DFT results

RPBE predicts that the (100) surface of MnFe4Si3 (Amm2) has a DFT-RPBE adsorption energy E_ads of O of -0.374 eV.